[Boltzmann equation in the hybrid HSE06] TiGe7O16 in P2/m: ratio of maximum to minimum directional lattice thermal conductivity at 300 K from the Boltzmann transport equation with HSE06 = 2.05, κ_L along the lowest-κ_L direction (HSE06, 300 K) = 19.9 W/mK, average fractional linewidth Γ/ω at T = 300 K from the HSE06 phonon BTE = 1.21 %, HSE06-BTE ⟨κ_l⟩ at 300 K = 28.12 W/mK